InK2O4Sc (P2/m)
functional: vdW-DF-cx
volume: 14 Å³ per atom